Calculated properties

Q: What does r²SCAN give for a Co3 Ni2 Pt1(001) slab [C2, no. 5]?
A: The electron work function is 5.06 eV.

Task: estimate the r²SCAN result for an Al3 Co1 Sc1 Zr1(11$\bar{2}$2) slab [P$\bar{3}$m1, no. 164].
Answer: electron work function 3.99 eV

Q: What does r²SCAN give for the (201) surface of Os3Ir [Pmmn]?
A: The electron work function is 5.21 eV.

Q: What does r²SCAN give for a (11$\bar{2}$4)-oriented surface of nickeline (nickel arsenide) [P6$_3$/mmc, no. 194] (NSP calculation)?
A: The electron work function is 4.92 eV.

Task: estimate the r²SCAN result for a C3 F1 Ti4(0001) slab [P6$_3$/mmc, no. 194].
Answer: electron work function 4.15 eV

Q: What does r2SCAN+rVV10 give for a Hf3 Mg2 Na1(0001) slab [P$\bar{6}$m2, no. 187]?
A: The electron work function is 2.07 eV.

Task: estimate the r²SCAN result for a Te2 Ti1 Tl1(01$\bar{1}$1) slab [P$\bar{3}$m1, no. 164].
Answer: electron work function 4.34 eV

Task: estimate the r²SCAN result for the (113) surface of TiRu4Si5 [P4/mmm].
Answer: electron work function 4.66 eV

Q: What does r²SCAN give for the (11-21) surface of NiCuSb2 [P-3m1] (no spin)?
A: The electron work function is 4.66 eV.

Task: estimate the r²SCAN result for a Gd1 Ge1 K1 Ru3 Si2(001) slab [P4/nmm, no. 129].
Answer: electron work function 2.00 eV

Task: estimate the r²SCAN result for a Cd2 Ga4 Ge2 Y3(0001) slab [P$\bar{3}$m1, no. 164].
Answer: electron work function 3.82 eV

Task: estimate the r²SCAN result for the (011) surface of Co2SiP [P21/c] (no spin).
Answer: electron work function 5.03 eV

Task: estimate the r2SCAN+rVV10 result for the (10-12) surface of BaCuSi [P63/mmc].
Answer: electron work function 3.00 eV

Q: What does r2SCAN+rVV10 give for a Ca2 Ir1(211) slab [Fm$\bar{3}$m, no. 225]?
A: The electron work function is 2.98 eV.

Q: What does r2SCAN+rVV10 give for a Ni1 Te3(011) slab [Pnnm, no. 58] (NSP calculation)?
A: The electron work function is 4.89 eV.

Q: What does r²SCAN give for an Ag3 Cu1 Zn2(11$\bar{2}$) slab [C2/m, no. 12]?
A: The electron work function is 4.60 eV.

Q: What does r²SCAN give for the (010) surface of Co2MnSb [Cmcm]?
A: The electron work function is 4.03 eV.

Task: estimate the r²SCAN result for the (313) surface of Pd6PtAu2Hg9 [Cmmm].
Answer: electron work function 4.66 eV

Task: estimate the r²SCAN result for a Ge1 Mn1 Zr1(112) slab [Pnma, no. 62].
Answer: electron work function 4.13 eV

Task: estimate the r2SCAN+rVV10 result for a Br6 Ru1 Sc4(110) slab [Pbam, no. 55].
Answer: electron work function 4.23 eV

Task: estimate the r²SCAN result for an O6 Ta1 V2(110) slab [P4$_2$/mnm, no. 136].
Answer: electron work function 5.12 eV

Q: What does r²SCAN give for a B2 Fe2 Ga1(111) slab [Cmmm, no. 65]?
A: The electron work function is 4.71 eV.

Q: What does r²SCAN give for a Ge3 Li2 Nd2(011) slab [Cmcm, no. 63]?
A: The electron work function is 3.16 eV.

Q: What does r2SCAN+rVV10 give for a Cs3 O10 Sr2 Ta3(001) slab [P2$_1$/m, no. 11]?
A: The electron work function is 2.05 eV.